Simulation summary

Q: What does HSE06 give for C$_{4}$H$_{7}$BrINTe$_{2}$ (Cc, monoclinic) (uniaxial ε_[001] = +2%, ε$_{⊥}$ = 0)?
A: The average nearest-neighbor distance is 1.470 Å, the distance from hydrogen to the closest atom in its first coordination shell is 1.085 Å and the largest H–ligand distance in the first coordination shell is 1.095 Å.